Simulation summary

r²SCAN predicts that NaLiZnSe2 (I-4m2) has a crystallographic density D_x of 3.94 g cm⁻³, a decomposition energy (negative if stable) of 59 meV atom⁻¹ and an E_coh per atom of 2.95 eV per atom.

PBE gives CuAsTe2 (P63mc) a crystallographic density D_x of 6.21 g cm⁻³, a decomposition energy (negative if stable) of 55 meV atom⁻¹ and an E_coh per atom of 2.81 eV per atom.

r²SCAN gives orthorhombic Hf2O5Pb (Amm2) a crystallographic density D_x of 9.47 g cm⁻³, a decomposition energy (negative if stable) of 70 meV atom⁻¹ and an E_coh per atom of 6.81 eV per atom.

r2SCAN+rVV10 gives hexagonal KLiSe (P6_3/mmc) a crystallographic density D_x of 2.76 g cm⁻³, a decomposition energy (negative if stable) of 50 meV atom⁻¹ and an E_coh per atom of 3.11 eV per atom.

r²SCAN predicts that trigonal AlCdCl4 (P-3) has a crystallographic density D_x of 2.68 g cm⁻³ and an E_coh per atom of 3.19 eV per atom.

r2SCAN+D4 predicts that trigonal gallium(II) selenide (P-3m1) has a crystallographic density D_x of 4.99 g cm⁻³. In the lab, GaSe (hexagonal, P63/mmc) shows a density of 5.03 g/cm³.

optB86b-vdW gives monoclinic ordered GeAs0.75P1.25 (Cm) a crystallographic density D_x of 3.97 g cm⁻³.

r2SCAN+rVV10 gives tetragonal HS2Y2 (P4/nmm) a crystallographic density D_x of 4.52 g cm⁻³, a decomposition energy (negative if stable) of 72 meV atom⁻¹, an E_coh per atom of 5.38 eV per atom and a total density of states (TDOS) at E_F of 0.19 per eV per atom.

r²SCAN predicts that InHS2 (Pmn21) has a crystallographic density D_x of 3.76 g cm⁻³.

r²SCAN gives orthorhombic PdSn (Pnma) a crystallographic density D_x of 9.60 g cm⁻³, a decomposition energy (negative if stable) of -45 meV atom⁻¹, an E_coh per atom of 4.19 eV per atom and a total density of states (TDOS) at E_F of 0.25 per eV per atom.

r²SCAN gives rhombohedral Ti5AlC3H (R3m) a crystallographic density D_x of 4.34 g cm⁻³, a decomposition energy (negative if stable) of 49 meV atom⁻¹, an E_coh per atom of 6.03 eV per atom and a total density of states (TDOS) at E_F of 0.37 per eV per atom.

r²SCAN gives orthorhombic lithium disilicate (Ccc2) a crystallographic density D_x of 2.45 g cm⁻³ and an E_coh per atom of 5.80 eV per atom. Measurements on it find a density of 2.454 g/cm³ (orthorhombic).